Compound & Functional & Remark & Energy change of the surface reaction, each species adsorbed on its own [eV] \\
\hline
the reaction BHCl2* → BCl2* + H* on Mo(111) & optB88-vdW//rev-vdW-DF2 & not checked against measurements & 0.42 \\